First-principles data

(10-10)-oriented molybdenum mononitride surface in #194, 4.9 Å slab / r2SCAN+rVV10 / density of states within about 0.2 eV of the Fermi level: 0.455 states/eV per atom